{"compound": "SiGe (Ge fraction 0.90625)/Si interface on Si₀.₅Ge₀.₅(001)", "method": "HSE06+SOC", "band offset CBM(Si) − CBM(Si₀.₀₉₃₇₅Ge₀.₉₀₆₂₅) [eV]": -0.655, "band offset VBM(Si₀.₀₉₃₇₅Ge₀.₉₀₆₂₅) − VBM(Si) [eV]": 0.692, "calculated band gap of Si₀.₀₉₃₇₅Ge₀.₉₀₆₂₅ [eV]": 0.756, "calculated band gap of Si [eV]": 0.793}